Calculated properties

crystal, symmetry, functional, magnetic moment per atom [μB/atom]
tetragonal Y2ReO5, I4/m, DFT (r2SCAN), 0.0